With r²SCAN+rVV10, we obtain for Bi4MnSe7 [C2/m] a maximum sphere-projected spin moment of 4.34 μB.